Relaxed structures from a DFT study of these cases:
- a 2-atom Nb cluster on a free monolayer of MoS2, with one top S in 16 missing
- a single Nb adatom on a free monolayer of MoS2, with one top S in 16 missing
- a 3-atom Nb cluster on a free monolayer of MoS2, with one top S in 16 missing
- a 4-atom Nb cluster on a free monolayer of MoS2, with one top S in 16 missing
- a 5-atom Nb cluster on a free monolayer of MoS2, with one top S in 16 missing
- a 6-atom Nb cluster on a free monolayer of MoS2, with one top S in 16 missing

They can include metastable forms and reference structures, such as a clean host or a free molecule. Learned potentials proposed many of the starting structures, and made any amorphous part.

A slab (Mo16Nb4S31, net moment 2 μB), relaxed in r2SCAN+rVV10 with the first atom held:
51
Lattice="12.6927 0 0 -6.3464 10.9922 0 0 0 21.7" pbc="T T F"
S 1.587 0.916 2.052
S 7.904 0.966 1.942
S 11.125 1.049 1.88
S 3.096 9.128 1.88
S 4.724 0.979 1.988
S 0.006 3.716 2.007
S 3.167 3.701 2.044
S 6.303 3.714 1.988
S 9.516 3.725 1.965
S 1.574 6.431 2.007
S -1.605 6.457 2.024
S -0.025 9.183 1.965
S 6.366 9.183 1.997
S 4.789 6.462 2.052
S 7.92 6.482 2.052
S -3.211 9.187 2.052
Mo 4.678 10.157 3.312
Mo -0.011 1.871 3.541
Mo 6.332 1.874 3.535
Mo 9.51 1.869 3.49
Mo 7.91 4.576 3.532
Mo 3.163 7.369 3.54
Mo -1.566 10.149 3.532
Mo 1.579 10.117 3.49
Mo 3.171 1.858 3.591
Mo -1.598 4.607 3.558
Mo 1.576 4.62 3.582
Mo 4.766 4.62 3.591
Mo -3.174 7.362 3.575
Mo 0 7.375 3.558
Mo 6.351 7.432 3.623
Mo -4.818 10.07 3.624
S 11.101 0.889 5.029
S 3.223 9.229 5.029
S 7.939 0.946 5.051
S 4.776 0.961 5.12
S -0.018 3.688 5.115
S 3.166 3.702 5.142
S 6.345 3.678 5.12
S 9.505 3.657 5.082
S 1.587 6.466 5.115
S 0.028 9.226 5.082
S 1.528 0.9 5.176
S 7.936 6.31 5.194
S -1.561 6.431 5.165
S 4.773 6.521 5.176
S -3.054 9.259 5.194
Nb 5.78 9.521 5.679
Nb -3.394 7.489 6.724
Nb 6.651 7.444 6.818
Nb -4.678 9.806 6.818

A slab (Mo16Nb4S31), relaxed in r2SCAN+rVV10 with the first atom held:
51
Lattice="12.6927 0 0 -6.3464 10.9922 0 0 0 21.7" pbc="T T F"
S 1.587 0.916 2.052
S 4.748 6.404 1.911
S 7.994 6.401 1.91
S 4.784 0.941 1.981
S 7.958 0.94 1.981
S 0.024 3.643 2.004
S 3.202 3.67 1.99
S 6.372 3.679 1.985
S 9.54 3.668 1.99
S -1.55 6.396 1.954
S 1.599 6.397 1.955
S -3.181 9.193 1.997
S 0.025 9.176 1.959
S 3.23 9.193 1.998
S 6.371 9.232 2.037
S 11.156 0.915 2.052
Mo 6.372 7.321 3.398
Mo 6.371 1.851 3.548
Mo -1.562 4.584 3.541
Mo 1.612 4.584 3.541
Mo 4.794 4.611 3.531
Mo 7.949 4.61 3.533
Mo -3.146 7.311 3.492
Mo 0.024 7.335 3.512
Mo 3.196 7.312 3.494
Mo -1.547 10.101 3.523
Mo 1.596 10.1 3.525
Mo 3.216 1.849 3.55
Mo 9.527 1.848 3.55
Mo 0.025 1.851 3.612
Mo -4.755 10.091 3.622
Mo 4.804 10.091 3.623
S 4.792 0.922 5.105
S 7.95 0.923 5.105
S 0.025 3.715 5.126
S 3.22 3.699 5.097
S 6.37 3.696 5.091
S 9.523 3.697 5.098
S -1.559 6.422 5.066
S 1.608 6.422 5.066
S 4.831 6.522 5.065
S 7.913 6.521 5.063
S -3.11 9.102 5.05
S 3.159 9.102 5.052
S 0.023 9.163 5.075
S 1.632 0.963 5.168
S 11.111 0.964 5.169
Nb 6.371 8.732 5.837
Nb -4.399 10.191 6.832
Nb 4.454 10.189 6.831
Nb 6.373 10.567 7.963

A slab (Mo16Nb4S31), relaxed in r2SCAN+rVV10 with the first atom held:
51
Lattice="12.6927 0 0 -6.3464 10.9922 0 0 0 21.7" pbc="T T F"
S 1.587 0.916 2.052
S 6.293 9.056 2.04
S 4.752 0.874 2.142
S 11.062 0.922 2.067
S -0.001 3.636 2.148
S -3.147 9.039 2.077
S 3.099 9.023 2.113
S 0.017 9.055 2.142
S 7.881 0.846 2.182
S 3.206 3.614 2.209
S 6.316 3.587 2.216
S 9.483 3.613 2.159
S 1.611 6.331 2.186
S -1.591 6.369 2.199
S 4.794 6.36 2.244
S 7.93 6.392 2.224
Mo -4.784 9.992 3.49
Mo 4.703 10.041 3.539
Mo -0.017 1.765 3.638
Mo -1.608 10.01 3.626
Mo 3.164 1.726 3.698
Mo 9.486 1.766 3.703
Mo -1.61 4.497 3.718
Mo 1.587 4.507 3.74
Mo 7.913 4.48 3.745
Mo 0.024 7.263 3.731
Mo 1.576 9.995 3.717
Mo 6.307 1.739 3.768
Mo 4.785 4.518 3.794
Mo 3.181 7.268 3.755
Mo -3.174 7.352 3.761
Mo 6.37 7.4 3.751
S 1.529 0.716 5.239
S 11.116 0.809 5.206
S -0.013 3.553 5.248
S 4.646 0.715 5.305
S 7.922 0.824 5.279
S 3.16 3.553 5.287
S 6.341 3.566 5.335
S 9.513 3.572 5.28
S 1.596 6.339 5.296
S 7.98 6.321 5.285
S -1.576 6.352 5.268
S 4.831 6.444 5.349
S -0.077 9.095 5.256
S 3.257 9.119 5.254
Nb 6.341 9.771 5.685
Nb -3.483 9.435 5.845
Nb 6.725 7.632 6.797
Nb -3.219 7.292 6.895
S -4.472 8.919 8.242

A slab (Mo16Nb4S31), relaxed in PBEsol with the first atom held:
51
Lattice="12.6927 0 0 -6.3464 10.9922 0 0 0 21.7" pbc="T T F"
S 1.587 0.916 2.052
S 7.903 0.967 1.944
S 11.13 1.057 1.875
S 3.092 9.119 1.875
S 4.721 0.991 1.981
S 0.002 3.721 2.002
S 3.163 3.704 2.046
S 6.291 3.711 1.982
S 9.519 3.725 1.963
S 1.567 6.433 2.002
S -1.608 6.458 2.027
S -0.024 9.181 1.963
S 6.368 9.181 1.998
S 4.789 6.462 2.052
S 7.916 6.484 2.051
S -3.214 9.19 2.051
Mo 4.677 10.158 3.294
Mo -0.009 1.883 3.533
Mo 6.328 1.876 3.527
Mo 9.512 1.87 3.48
Mo -1.601 4.609 3.549
Mo 7.895 4.577 3.517
Mo -0.003 7.378 3.55
Mo 3.154 7.361 3.533
Mo 1.579 10.114 3.481
Mo -1.573 10.162 3.517
Mo 3.168 1.86 3.584
Mo 1.569 4.624 3.575
Mo 4.762 4.621 3.585
Mo -3.181 7.366 3.577
Mo 6.343 7.425 3.614
Mo -4.816 10.082 3.614
S 7.941 0.946 5.033
S 11.109 0.882 5.007
S 3.234 9.225 5.008
S 4.773 0.964 5.107
S -0.023 3.694 5.103
S 3.161 3.705 5.124
S 6.341 3.679 5.107
S 9.498 3.659 5.06
S -1.578 6.441 5.122
S 1.579 6.467 5.103
S 0.023 9.232 5.061
S 1.523 0.909 5.161
S 7.933 6.285 5.169
S 4.763 6.521 5.161
S -3.034 9.275 5.169
Nb 5.756 9.535 5.636
Nb -3.431 7.511 6.648
Nb 6.633 7.431 6.732
Nb -4.676 9.828 6.732

A slab (Mo16Nb4S31, net moment 2 μB), relaxed in rev-vdW-DF2 with the first atom held:
51
Lattice="12.6927 0 0 -6.3464 10.9922 0 0 0 21.7" pbc="T T F"
S 1.587 0.916 2.052
S 7.909 0.966 1.945
S 11.127 1.048 1.884
S 3.101 9.131 1.884
S 4.727 0.981 1.987
S 0.006 3.72 2.007
S 3.169 3.704 2.045
S 6.305 3.715 1.987
S 9.519 3.726 1.967
S 1.573 6.433 2.007
S -1.612 6.464 2.034
S -0.022 9.184 1.967
S 6.367 9.184 2.002
S 4.793 6.465 2.053
S 7.919 6.488 2.061
S -3.214 9.189 2.061
Mo 4.684 10.157 3.333
Mo 6.334 1.875 3.546
Mo 9.514 1.87 3.505
Mo 7.91 4.574 3.545
Mo 1.583 10.117 3.505
Mo -1.561 10.154 3.545
Mo -0.009 1.876 3.553
Mo 3.173 1.858 3.602
Mo -1.597 4.608 3.573
Mo 1.576 4.623 3.595
Mo 4.769 4.622 3.603
Mo -3.179 7.368 3.608
Mo 0.002 7.377 3.573
Mo 3.163 7.369 3.552
Mo 6.349 7.436 3.643
Mo -4.821 10.075 3.642
S 7.941 0.948 5.078
S 11.107 0.892 5.059
S 4.779 0.965 5.144
S -0.016 3.69 5.142
S 6.346 3.677 5.145
S 9.507 3.658 5.109
S 1.588 6.468 5.142
S 0.031 9.229 5.109
S 3.226 9.226 5.059
S 1.53 0.912 5.198
S 3.167 3.704 5.164
S 7.934 6.303 5.21
S -1.557 6.431 5.196
S 4.767 6.518 5.199
S -3.046 9.269 5.21
Nb 5.775 9.527 5.711
Nb -3.394 7.493 6.733
Nb 6.654 7.444 6.845
Nb -4.674 9.807 6.845

A slab (Mo16Nb4S31), relaxed in PBEsol with the first atom held:
51
Lattice="12.6927 0 0 -6.3464 10.9922 0 0 0 21.7" pbc="T T F"
S 1.587 0.916 2.052
S -1.546 6.395 1.942
S 1.6 6.395 1.942
S 4.749 6.399 1.898
S 7.998 6.399 1.898
S 0.027 9.181 1.95
S 4.787 0.947 1.976
S 7.959 0.947 1.976
S 0.027 3.638 1.997
S 3.208 3.67 1.984
S 6.373 3.68 1.982
S 9.54 3.669 1.984
S -3.183 9.2 1.993
S 3.237 9.2 1.993
S 6.373 9.247 2.034
S 11.16 0.916 2.052
Mo 6.373 7.323 3.371
Mo 3.219 1.851 3.54
Mo 6.374 1.854 3.538
Mo 9.528 1.851 3.54
Mo -1.559 4.585 3.522
Mo 1.613 4.585 3.522
Mo 4.796 4.615 3.519
Mo 7.951 4.615 3.519
Mo -3.143 7.31 3.473
Mo 0.027 7.336 3.492
Mo 3.197 7.31 3.473
Mo -1.544 10.103 3.508
Mo 1.598 10.103 3.508
Mo 0.027 1.855 3.607
Mo -4.748 10.094 3.616
Mo 4.803 10.094 3.616
S -1.555 6.424 5.039
S 1.609 6.423 5.038
S 4.838 6.535 5.035
S 7.909 6.535 5.035
S -3.101 9.092 5.026
S 3.155 9.092 5.027
S 0.027 9.163 5.049
S 4.794 0.921 5.085
S 7.953 0.921 5.086
S 0.027 3.725 5.104
S 3.22 3.704 5.075
S 6.374 3.701 5.072
S 9.526 3.704 5.075
S 1.635 0.969 5.15
S 11.112 0.969 5.151
Nb 6.373 8.727 5.797
Nb -4.399 10.182 6.772
Nb 4.455 10.18 6.772
Nb 6.374 10.569 7.9

A slab (Mo16Nb4S31), relaxed in rev-vdW-DF2 with the first atom held:
51
Lattice="12.6927 0 0 -6.3464 10.9922 0 0 0 21.7" pbc="T T F"
S 1.587 0.916 2.052
S -1.551 6.4 1.946
S 1.601 6.399 1.946
S 4.753 6.406 1.906
S 7.989 6.407 1.906
S 0.025 9.183 1.949
S 4.784 0.948 1.975
S 7.959 0.949 1.975
S 0.025 3.642 1.999
S 3.204 3.672 1.986
S 6.372 3.684 1.982
S 9.539 3.672 1.986
S -3.186 9.2 1.995
S 3.236 9.2 1.994
S 6.371 9.24 2.037
S 11.156 0.916 2.052
Mo 6.371 7.33 3.409
Mo -1.562 4.588 3.545
Mo 1.612 4.588 3.545
Mo 4.794 4.617 3.539
Mo 7.949 4.617 3.54
Mo -3.147 7.314 3.497
Mo 0.025 7.339 3.513
Mo 3.197 7.314 3.496
Mo -1.546 10.106 3.527
Mo 1.597 10.106 3.527
Mo 0.025 1.856 3.623
Mo 3.217 1.853 3.56
Mo 6.372 1.857 3.555
Mo 9.526 1.853 3.56
Mo -4.755 10.094 3.638
Mo 4.806 10.094 3.638
S 4.794 0.925 5.123
S 7.949 0.925 5.123
S 0.025 3.723 5.146
S 3.219 3.705 5.116
S 6.371 3.702 5.111
S 9.524 3.705 5.116
S -1.557 6.427 5.081
S 1.607 6.427 5.081
S 4.829 6.528 5.084
S 7.914 6.528 5.084
S -3.101 9.1 5.067
S 3.151 9.1 5.067
S 0.025 9.167 5.089
S 1.633 0.973 5.189
S 11.11 0.972 5.189
Nb 6.372 8.745 5.858
Nb -4.393 10.189 6.856
Nb 4.444 10.188 6.856
Nb 6.372 10.567 8.005

A slab (Mo16Nb5S31, net moment 1 μB), relaxed in r2SCAN+rVV10 with the first atom held:
52
Lattice="12.6927 0 0 -6.3464 10.9922 0 0 0 21.7" pbc="T T F"
S 1.587 0.916 2.052
S 6.301 9.073 1.922
S 11.098 0.899 2.041
S 7.961 6.284 2.014
S -3.109 9.05 1.987
S 7.937 0.826 2.125
S 4.782 0.853 2.112
S 0.03 3.599 2.119
S 6.344 3.606 2.135
S 9.526 3.587 2.113
S -1.506 6.297 2.069
S 1.587 6.319 2.134
S 4.719 6.314 2.076
S 0.028 9.085 2.138
S 3.119 9.068 2.075
S 3.204 3.611 2.153
Mo -4.793 9.969 3.439
Mo -3.143 7.199 3.55
Mo 6.367 7.288 3.511
Mo 4.769 10.011 3.507
Mo -0.021 1.739 3.648
Mo 3.17 1.748 3.626
Mo -1.604 9.989 3.614
Mo 6.378 1.778 3.677
Mo 9.525 1.755 3.66
Mo -1.569 4.493 3.668
Mo 1.595 4.5 3.706
Mo 4.792 4.532 3.71
Mo 7.947 4.514 3.663
Mo 0.006 7.244 3.687
Mo 3.183 7.262 3.656
Mo 1.605 10.008 3.701
S -3.432 9 5.058
S 11.12 0.761 5.181
S 4.792 0.853 5.248
S 7.957 0.853 5.239
S 0.003 3.55 5.232
S 6.381 3.609 5.246
S 9.534 3.591 5.225
S -1.609 6.336 5.204
S 1.608 6.352 5.236
S 4.851 6.504 5.215
S 7.915 6.455 5.157
S 3.316 9.09 5.203
S 1.295 0.47 5.281
S 3.168 3.555 5.27
S -0.052 9.093 5.259
Nb 6.347 9.027 5.681
Nb 2.974 1.356 6.732
Nb -2.17 10.029 6.784
Nb -4.263 8.309 7.161
Nb -4.969 10.6 7.627

A slab (Mo16Nb5S31, net moment 1 μB), relaxed in r2SCAN+rVV10 with the first atom held:
52
Lattice="12.6927 0 0 -6.3464 10.9922 0 0 0 21.7" pbc="T T F"
S 1.587 0.916 2.052
S 4.81 0.948 1.988
S 7.962 0.981 2.035
S 11.124 1.038 1.957
S 6.447 3.721 1.963
S 3.134 3.793 1.972
S 9.617 3.791 2.045
S 4.728 6.537 1.997
S 7.984 6.517 2.017
S 0.117 3.859 2.094
S -1.584 6.509 2.094
S 1.625 6.535 2.147
S 0.025 9.248 2.066
S 3.181 9.166 2.075
S -3.216 9.255 2.125
S 6.41 9.271 2.078
Mo 4.818 4.666 3.43
Mo 3.178 1.934 3.466
Mo 0.061 1.96 3.511
Mo 6.321 7.382 3.546
Mo 4.782 10.165 3.495
Mo 6.362 1.906 3.571
Mo 9.554 1.936 3.56
Mo -1.52 4.694 3.647
Mo 7.991 4.692 3.561
Mo -3.183 7.407 3.65
Mo -1.573 10.161 3.61
Mo 1.624 10.171 3.613
Mo 1.74 4.732 3.664
Mo -0.027 7.444 3.651
Mo 3.261 7.356 3.696
Mo -4.794 10.178 3.748
S 11.189 1.003 5.044
S 4.685 1.008 5.119
S 7.964 1.035 5.138
S 9.552 3.749 5.143
S 6.394 3.79 5.075
S -1.596 6.501 5.214
S 7.821 6.512 5.196
S -3.119 9.222 5.175
S 0.018 9.299 5.178
S 3.475 3.772 5.278
S 1.521 6.698 5.312
S 3.288 9.267 5.269
S 0.182 3.783 5.361
Nb 1.67 1.771 5.559
Nb 5.771 8.9 5.668
Nb 5.073 5.927 5.886
S -5.348 10.644 6.295
Nb 2.057 4.91 6.68
Nb 3.303 7.382 6.853
S 5.555 7.529 7.74

A slab (Mo16Nb5S31, net moment 3 μB), relaxed in r2SCAN+rVV10 with the first atom held:
52
Lattice="12.6927 0 0 -6.3464 10.9922 0 0 0 21.7" pbc="T T F"
S 1.587 0.916 2.052
S 4.686 6.393 1.876
S 8.038 6.412 1.902
S 4.794 0.919 2.019
S 7.946 0.927 2.036
S 11.126 0.94 2.041
S 0.009 3.702 1.994
S 3.173 3.672 1.974
S 6.361 3.662 1.976
S 9.544 3.687 1.997
S 1.57 6.432 1.987
S -1.565 6.45 2.005
S 0.01 9.203 2.048
S 3.185 9.202 2.021
S 6.382 9.203 1.974
S -3.169 9.214 2.057
Mo 6.346 7.276 3.32
Mo 3.22 1.862 3.546
Mo 1.611 4.603 3.549
Mo 4.77 4.604 3.511
Mo 7.929 4.61 3.519
Mo 3.179 7.335 3.513
Mo 0.019 1.902 3.553
Mo 6.363 1.864 3.58
Mo 9.502 1.884 3.556
Mo -1.575 4.616 3.555
Mo -3.153 7.366 3.557
Mo 0.013 7.352 3.574
Mo 4.824 10.034 3.575
Mo -4.792 10.06 3.625
Mo -1.577 10.116 3.611
Mo 1.61 10.1 3.602
S 4.811 6.49 5.029
S 7.878 6.504 5.044
S 11.096 0.915 5.079
S 4.775 0.963 5.146
S 3.213 3.707 5.094
S 6.351 3.72 5.092
S -1.578 6.447 5.116
S 1.618 6.432 5.099
S 3.255 9.127 5.15
S 0.016 9.173 5.149
S 7.937 0.923 5.219
S 1.668 1.01 5.179
S 0.01 3.739 5.154
S 9.503 3.78 5.184
S -3.225 9.179 5.193
Nb 6.392 8.556 5.673
Nb -0.127 1.645 6.733
Nb 9.752 1.867 6.676
Nb 4.856 10.268 6.77
Nb -5.114 10.353 6.863

A slab (Mo16Nb5S31, net moment 1 μB), relaxed in r2SCAN+rVV10 with the first atom held:
52
Lattice="12.6927 0 0 -6.3464 10.9922 0 0 0 21.7" pbc="T T F"
S 1.587 0.916 2.052
S 4.738 0.852 2.133
S 7.903 0.868 2.109
S 11.092 0.883 2.064
S -0.002 3.595 2.145
S 9.493 3.59 2.143
S -1.589 6.31 2.123
S 1.575 6.314 2.143
S -3.153 9.039 2.051
S 3.106 9.035 2.062
S -0.045 9.067 2.099
S 6.335 9.055 2.065
S 3.175 3.602 2.165
S 6.322 3.6 2.152
S 7.895 6.346 2.165
S 4.77 6.352 2.193
Mo -4.761 10.038 3.508
Mo 4.739 10.01 3.538
Mo 1.535 10.012 3.624
Mo -0.006 1.728 3.65
Mo 9.507 1.74 3.67
Mo 3.153 1.751 3.694
Mo 6.326 1.76 3.697
Mo -1.601 4.492 3.696
Mo 1.578 4.5 3.718
Mo 4.76 4.501 3.727
Mo 7.907 4.491 3.708
Mo -0.015 7.247 3.682
Mo -3.17 7.252 3.667
Mo 3.139 7.251 3.694
Mo 6.342 7.333 3.736
Mo -1.623 9.992 3.659
S 3.198 9.158 5.117
S 1.524 0.744 5.225
S 4.737 0.816 5.234
S 7.921 0.819 5.222
S -0.02 3.545 5.237
S 9.512 3.557 5.246
S -1.596 6.337 5.236
S 7.956 6.37 5.246
S -3.298 9.092 5.179
S -0.028 9.095 5.216
S 11.132 0.705 5.264
S 3.158 3.571 5.272
S 6.338 3.575 5.278
S 1.559 6.349 5.269
S 4.771 6.379 5.301
Nb 6.391 9.666 5.857
Nb 6.361 7.305 6.975
Nb 3.989 8.298 7.235
Nb 4.588 10.684 7.639
Nb 6.027 9.148 8.683

A slab (Mo16Nb5S31, net moment 1 μB), relaxed in r2SCAN+rVV10 with the first atom held:
52
Lattice="12.6927 0 0 -6.3464 10.9922 0 0 0 21.7" pbc="T T F"
S 1.587 0.916 2.052
S 3.043 9.111 1.831
S 11.137 1.05 1.911
S -0.06 9.178 1.943
S 4.738 0.965 1.992
S 7.909 0.977 1.95
S 0.016 3.688 2.012
S 3.18 3.683 2.034
S 6.334 3.715 2.021
S 9.507 3.712 1.994
S -1.587 6.418 1.979
S 1.583 6.404 1.987
S 4.785 6.429 2.017
S 7.939 6.438 2.022
S -3.228 9.179 2.016
S 6.344 9.158 1.973
Mo 4.611 10.113 3.266
Mo 6.34 1.864 3.548
Mo 9.516 1.864 3.511
Mo -0.005 7.35 3.524
Mo 3.167 7.367 3.504
Mo -1.598 10.121 3.522
Mo 1.544 10.105 3.464
Mo 3.185 1.849 3.585
Mo 0.015 1.865 3.569
Mo -1.583 4.598 3.557
Mo 1.589 4.599 3.576
Mo 4.757 4.61 3.591
Mo 7.934 4.601 3.579
Mo -3.15 7.333 3.551
Mo 6.359 7.376 3.575
Mo -4.827 10.064 3.596
S 3.147 9.21 5.001
S 11.124 0.844 5.064
S 4.777 0.93 5.114
S 7.936 0.924 5.056
S -0.003 3.689 5.128
S 3.171 3.69 5.146
S 6.348 3.682 5.13
S 9.53 3.657 5.11
S -1.556 6.428 5.103
S 7.99 6.448 5.149
S 1.594 6.463 5.085
S -3.13 9.149 5.103
S -0.002 9.196 5.058
S 1.57 0.89 5.173
S 4.796 6.514 5.166
Nb 5.622 9.349 5.581
Nb -4.826 9.878 6.792
Nb 6.468 7.351 6.952
Nb 12.247 0.3 7.444
Nb 5.835 9.205 8.464

A slab (Mo16Nb5S31, net moment 1 μB), relaxed in r2SCAN+rVV10 with the first atom held:
52
Lattice="12.6927 0 0 -6.3464 10.9922 0 0 0 21.7" pbc="T T F"
S 1.587 0.916 2.052
S 4.831 0.947 1.985
S 7.973 0.991 2.049
S 11.141 1.055 1.971
S 6.46 3.723 1.972
S 3.138 3.803 1.968
S 4.733 6.543 2.017
S 7.995 6.521 2.026
S 0.119 3.843 2.108
S 9.624 3.797 2.057
S -1.568 6.506 2.099
S 3.197 9.181 2.094
S -3.204 9.255 2.126
S 0.046 9.26 2.076
S 6.415 9.271 2.091
S 1.632 6.541 2.153
Mo 3.195 1.929 3.443
Mo 4.829 4.665 3.434
Mo 0.076 1.953 3.542
Mo 4.791 10.198 3.507
Mo 6.368 1.914 3.585
Mo 9.56 1.947 3.574
Mo 7.996 4.697 3.573
Mo 6.333 7.38 3.564
Mo -1.563 10.165 3.613
Mo 1.644 10.185 3.631
Mo -1.508 4.693 3.658
Mo 1.73 4.729 3.663
Mo -3.165 7.408 3.652
Mo -0.015 7.449 3.655
Mo 3.253 7.365 3.717
Mo -4.785 10.181 3.744
S 4.673 1.012 5.128
S 11.185 1.019 5.069
S 6.396 3.8 5.088
S 7.97 1.047 5.153
S 3.453 3.786 5.25
S 9.56 3.758 5.156
S -1.581 6.504 5.22
S 7.853 6.522 5.198
S -3.108 9.223 5.174
S 0.029 9.305 5.183
S 1.52 6.688 5.307
S 3.29 9.275 5.267
S 0.191 3.765 5.366
Nb 1.759 1.757 5.569
Nb 5.775 8.881 5.655
Nb 5.009 5.897 5.915
S -5.335 10.646 6.294
Nb 2.069 4.929 6.695
Nb 3.26 7.354 6.876
S 5.546 7.547 7.721

A slab (Mo16Nb5S31, net moment 3 μB), relaxed in PBEsol with the first atom held:
52
Lattice="12.6927 0 0 -6.3464 10.9922 0 0 0 21.7" pbc="T T F"
S 1.587 0.916 2.052
S 4.675 6.393 1.884
S 8.04 6.415 1.913
S 4.796 0.924 2.027
S 7.938 0.931 2.041
S 11.122 0.942 2.042
S 0.003 3.713 1.995
S 3.168 3.681 1.981
S 6.357 3.669 1.99
S 9.537 3.699 2.002
S 1.561 6.434 1.994
S -1.573 6.457 2.013
S 3.175 9.207 2.023
S 6.381 9.211 1.98
S -3.174 9.223 2.068
S 0 9.208 2.055
Mo 6.341 7.278 3.316
Mo 0.022 1.913 3.545
Mo 3.216 1.868 3.541
Mo 9.496 1.893 3.546
Mo 1.602 4.606 3.55
Mo 4.763 4.61 3.515
Mo 7.927 4.618 3.524
Mo 3.169 7.34 3.511
Mo 6.362 1.871 3.583
Mo -1.58 4.621 3.553
Mo -3.159 7.372 3.561
Mo 0.006 7.357 3.574
Mo 4.811 10.034 3.566
Mo -4.795 10.07 3.625
Mo -1.582 10.122 3.614
Mo 1.602 10.102 3.599
S 11.1 0.93 5.035
S 4.807 6.501 5.017
S 7.865 6.521 5.037
S 4.77 0.972 5.138
S -0.001 3.739 5.148
S 3.205 3.709 5.086
S 6.349 3.727 5.088
S -1.582 6.449 5.109
S 1.61 6.435 5.091
S 3.249 9.129 5.137
S 0.01 9.177 5.141
S 7.947 0.923 5.214
S 1.666 1.021 5.157
S 9.507 3.774 5.175
S -3.232 9.186 5.183
Nb 6.364 8.556 5.65
Nb 9.743 1.855 6.608
Nb -0.122 1.641 6.688
Nb 4.835 10.293 6.714
Nb -5.134 10.35 6.802

A slab (Mo16Nb5S31, net moment 3 μB), relaxed in rev-vdW-DF2 with the first atom held:
52
Lattice="12.6927 0 0 -6.3464 10.9922 0 0 0 21.7" pbc="T T F"
S 1.587 0.916 2.052
S 4.689 6.399 1.876
S 8.033 6.418 1.904
S 4.795 0.928 2.015
S 7.944 0.934 2.03
S 11.126 0.942 2.044
S 0.007 3.709 1.984
S 3.173 3.678 1.971
S 6.361 3.671 1.975
S 9.541 3.694 1.994
S 1.568 6.438 1.981
S -1.569 6.456 2
S 0.006 9.208 2.04
S 3.185 9.21 2.016
S 6.38 9.209 1.979
S -3.175 9.223 2.057
Mo 6.346 7.284 3.34
Mo 4.769 4.61 3.522
Mo 7.929 4.617 3.531
Mo 3.176 7.341 3.52
Mo 0.024 1.917 3.562
Mo 3.218 1.868 3.556
Mo 6.365 1.873 3.589
Mo 9.496 1.891 3.564
Mo -1.575 4.619 3.561
Mo 1.608 4.609 3.555
Mo -3.156 7.37 3.566
Mo 0.011 7.358 3.579
Mo 4.817 10.034 3.589
Mo -4.795 10.065 3.644
Mo -1.578 10.123 3.618
Mo 1.606 10.106 3.606
S 11.103 0.933 5.082
S 3.21 3.714 5.115
S 6.352 3.726 5.116
S 1.615 6.437 5.118
S -1.578 6.451 5.135
S 4.805 6.495 5.052
S 7.88 6.513 5.072
S 7.939 0.921 5.246
S 1.667 1.017 5.196
S 4.776 0.97 5.166
S 0.008 3.753 5.177
S 9.509 3.781 5.209
S 3.239 9.127 5.17
S -3.216 9.182 5.211
S 0.013 9.178 5.167
Nb 6.373 8.567 5.697
Nb 9.747 1.863 6.684
Nb -0.129 1.661 6.761
Nb 4.828 10.288 6.783
Nb -5.135 10.363 6.892

A slab (Mo16Nb5S31, net moment 1 μB), relaxed in PBEsol with the first atom held:
52
Lattice="12.6927 0 0 -6.3464 10.9922 0 0 0 21.7" pbc="T T F"
S 1.587 0.916 2.052
S 3.036 9.11 1.819
S 7.909 0.987 1.943
S 11.14 1.068 1.904
S -0.061 9.181 1.93
S 4.736 0.977 1.985
S 0.016 3.691 2.008
S 3.182 3.686 2.033
S 6.334 3.725 2.018
S 9.507 3.72 1.989
S -1.584 6.418 1.969
S 1.588 6.407 1.981
S 4.792 6.431 2.015
S 7.936 6.444 2.019
S -3.234 9.187 2.009
S 6.35 9.156 1.972
Mo 4.605 10.126 3.237
Mo 1.542 10.11 3.444
Mo 6.339 1.871 3.533
Mo 9.518 1.872 3.498
Mo -1.582 4.602 3.543
Mo -3.146 7.337 3.534
Mo -0.004 7.355 3.505
Mo 3.173 7.373 3.491
Mo -1.598 10.127 3.501
Mo 0.014 1.868 3.559
Mo 3.183 1.852 3.577
Mo 1.59 4.603 3.563
Mo 4.756 4.617 3.583
Mo 7.938 4.609 3.568
Mo 6.359 7.375 3.569
Mo -4.824 10.068 3.588
S 11.122 0.841 5.042
S 7.934 0.927 5.031
S -0.002 9.202 5.029
S 3.144 9.222 4.97
S 4.779 0.931 5.091
S -0.003 3.695 5.106
S 3.168 3.694 5.126
S 6.351 3.686 5.109
S 9.532 3.662 5.089
S -1.551 6.434 5.078
S 1.594 6.47 5.06
S 4.793 6.52 5.149
S 8.002 6.461 5.135
S -3.119 9.148 5.076
S 1.566 0.891 5.163
Nb 5.595 9.352 5.533
Nb -4.826 9.848 6.713
Nb 6.481 7.368 6.873
Nb 12.255 0.278 7.367
Nb 5.845 9.188 8.392

A slab (Mo16Nb5S31, net moment 1 μB), relaxed in rev-vdW-DF2 with the first atom held:
52
Lattice="12.6927 0 0 -6.3464 10.9922 0 0 0 21.7" pbc="T T F"
S 1.587 0.916 2.052
S 3.047 9.122 1.829
S 7.911 0.986 1.949
S 11.137 1.055 1.909
S -0.059 9.186 1.94
S 4.74 0.974 1.989
S 0.016 3.694 2.009
S 3.182 3.69 2.031
S 6.336 3.724 2.019
S 9.508 3.719 1.992
S -1.586 6.425 1.976
S 1.587 6.413 1.985
S 4.791 6.439 2.017
S 7.935 6.449 2.025
S -3.231 9.191 2.017
S 6.347 9.162 1.979
Mo 4.616 10.121 3.282
Mo 9.519 1.871 3.523
Mo -0.003 7.358 3.532
Mo 3.172 7.377 3.513
Mo -1.597 10.13 3.531
Mo 1.546 10.113 3.473
Mo 0.014 1.869 3.576
Mo 3.186 1.855 3.594
Mo 6.341 1.872 3.557
Mo -1.582 4.605 3.566
Mo 1.59 4.606 3.584
Mo 4.757 4.619 3.601
Mo 7.938 4.61 3.588
Mo -3.147 7.343 3.561
Mo 6.358 7.385 3.596
Mo -4.826 10.067 3.616
S 3.142 9.219 5.026
S 4.778 0.938 5.136
S 7.936 0.931 5.078
S 11.126 0.851 5.09
S -0.002 3.695 5.145
S 9.532 3.664 5.132
S -1.552 6.435 5.123
S 1.596 6.47 5.104
S -3.123 9.153 5.128
S 0 9.204 5.078
S 1.57 0.903 5.196
S 3.17 3.696 5.165
S 6.351 3.69 5.151
S 4.788 6.515 5.191
S 8.002 6.457 5.175
Nb 5.61 9.349 5.609
Nb -4.829 9.87 6.803
Nb 6.487 7.35 6.96
Nb 12.224 0.28 7.488
Nb 5.83 9.166 8.492
